Simulation summary

Compound	Space group	System	Method	Result
Al1 Ga8 Sc2	P4/mmm, #123	neutral aluminum-on-gallium antisite defect (site 3 of 3), supercell of 44 atoms	r2SCAN+SOC	DOS within ~0.4 eV of E<sub>F</sub> 0.334 states/eV per atom
β1-Cu<sub>3</sub>Al	Fm-3m, #225	-	optB86b-vdW	DOS within ~0.4 eV of E<sub>F</sub> 0.266 states/eV per atom
PtAuGa2	Pmc21	-	hybrid DFT (HSE06)	DOS within ~0.4 eV of E<sub>F</sub> 0.227 states/eV per atom
Hf2 Rh1 Ru1	Fm-3m, #225	iron at the rhodium position, 1 out of 8	DFT (PBEsol)	DOS within ~0.4 eV of E<sub>F</sub> 0.707 states/eV per atom; degree of spin polarisation around E<sub>F</sub> 3.59 %; net spin magnetization integrated over the cell 0.985 μB; maximum local spin moment 0.921 μB
yuanjiangite (AuSn)	-	silicon at the tin position, Si doping level: 12.5%	WC	DOS within ~0.4 eV of E<sub>F</sub> 0.364 states/eV per atom
C3 Cr2 Ta2	P-1, #2	-	v2-sregTM	DOS within ~0.4 eV of E<sub>F</sub> 0.498 states/eV per atom
Pd3PtGe2	C2/c	Si substituting for Ge, 1 in 8	DFT (r2SCAN)	DOS within ~0.4 eV of E<sub>F</sub> 0.205 states/eV per atom
Co1 Cu1 Ti1	P4/nmm, #129	palladium at the copper position, 1 out of 8	DFT (r2SCAN)	DOS within ~0.4 eV of E<sub>F</sub> 0.494 states/eV per atom; degree of spin polarisation around E<sub>F</sub> -20.26 %; net spin magnetization integrated over the cell 7.163 μB; maximum local spin moment 1.540 μB
Au1 Bi1 Sr1	F-43m, #216	-	DFT (r2SCAN)	DOS within ~0.4 eV of E<sub>F</sub> 0.128 states/eV per atom
As1 C1 Nb1 Ti1	P-3m1, #164	nitrogen at the carbon position (next to 6 Nb), 1 out of 8	r2SCAN+SOC	DOS within ~0.4 eV of E<sub>F</sub> 0.290 states/eV per atom
Al1 Mo1 N2 Ta2	P2<sub>1</sub>/m, #11	tungsten at the tantalum position (site 1 of 2), 1 out of 8	hybrid DFT (HSE06)	DOS within ~0.4 eV of E<sub>F</sub> 0.283 states/eV per atom
Hf1 Pd4 Sc1 Si2	Amm2, #38	-	SOGGA	DOS within ~0.4 eV of E<sub>F</sub> 0.465 states/eV per atom
Cl2 O1 Os1	Immm, #71	-	r2SCAN+D3(BJ)	DOS within ~0.4 eV of E<sub>F</sub> 0.196 states/eV per atom
Heusler MnCo<sub>2</sub>Sn	-	antimony at the manganese position, 1 out of 8	DFT (PBEsol)	DOS within ~0.4 eV of E<sub>F</sub> 0.423 states/eV per atom; degree of spin polarisation around E<sub>F</sub> 37.02 %; net spin magnetization integrated over the cell 38.06 μB; maximum local spin moment 3.277 μB
Ge4 La2 Rh3 Zn1	P-4m2, #115	-	BEEF-vdW	DOS within ~0.4 eV of E<sub>F</sub> 0.634 states/eV per atom
Ru1 Zn3 Zr2	R-3m, #166	-	DFT (r2SCAN)	DOS within ~0.4 eV of E<sub>F</sub> 0.832 states/eV per atom